First-principles data

GaAs, Ga-site Nb, net charge +1, 1 unpaired e⁻, 1E20 defects/cc, temperature 300 K, relaxation-time approx., free-carrier scattering omitted
functional: r²SCAN + T-matrix and Boltzmann transport
remark: this method missed its lab check on dopants that give free carriers; the defect's scattering is probably a little low; leaves out scattering by the defect's spin or reorientation; sensitive to a small gap between the defect's levels
phonon frequency (below which 50% of the heat is carried): 1.6 THz
phonon mean free path (below which 50% of the heat is carried): 120 nm

MgO, Mg-site Sb, defect charge -1, conc. 1E20 cm-3, temp. 300 K, relaxation-time approx., w/o free-carrier scattering
functional: HSE06 (partly with r²SCAN force constants) + T-matrix and Boltzmann transport
remark: the same calculation in r2SCAN missed its lab check on dopants that give free carriers; the defect's scattering is probably a little low; may not be converged in the phonon mesh
phonon frequency (below which 50% of the heat is carried): 8.0 THz
phonon mean free path (below which 50% of the heat is carried): 9.8 nm

monoclinic Ga2O3, Ga-site Rh, octahedral Ga site, neutral charge state, defect concentration 1 × 10²⁰ cm⁻³, T = 300 K, RTA
functional: PBEsol (partly with r²SCAN force constants) + T-matrix and Boltzmann transport
remark: the same calculation in r2SCAN missed its lab check
phonon frequency (below which 50% of the heat is carried): 2.2 THz
phonon mean free path (below which 50% of the heat is carried): 74 nm

monoclinic HfO2, C at an interstitial site, neutral defects, 1 × 10²⁰ cm⁻³, 300 K, RTA
functional: r²SCAN + T-matrix and Boltzmann transport
remark: this method missed its lab check; the host's anharmonic force constants fit less well than usual; its structure depends on the supercell's size
phonon frequency (below which 50% of the heat is carried): 2.2 THz
phonon mean free path (below which 50% of the heat is carried): 42 nm

GaN, Ga-site W, 300 K, defect conc. 1E20/cm3, q = +1, 2 unpaired e⁻, relaxation-time approx., excl. free-carrier scattering
functional: PBEsol (partly with r²SCAN force constants) + T-matrix and Boltzmann transport
remark: the same calculation in r2SCAN missed its lab check on dopants that give free carriers; the defect's scattering is probably a little low; leaves out scattering by the defect's spin or reorientation; from a small supercell, whose images affect the defect strongly
phonon frequency (below which 50% of the heat is carried): 2.3 THz
phonon mean free path (below which 50% of the heat is carried): 150 nm

AlSb, Si at an interstitial site, defect charge +2, conc. 1E20 cm-3, temp. 300 K, relaxation-time approx., w/o free-carrier scattering
functional: PBEsol (partly with r²SCAN force constants) + T-matrix and Boltzmann transport
remark: the same calculation in r2SCAN missed its lab check on dopants that give free carriers; the defect's scattering is probably a little low
phonon frequency (below which 50% of the heat is carried): 1.0 THz
phonon mean free path (below which 50% of the heat is carried): 780 nm

zinc-blende InAs (F-43m), V on In's site, neutral, 2 unpaired electrons, 1e20 defects/cm³, 300 K, relaxation-time approximation
functional: HSE06 (partly with r²SCAN force constants) + T-matrix and Boltzmann transport
remark: the same calculation in r2SCAN missed its lab check; leaves out scattering by the defect's spin or reorientation
phonon frequency (below which 50% of the heat is carried): 1.0 THz
phonon mean free path (below which 50% of the heat is carried): 430 nm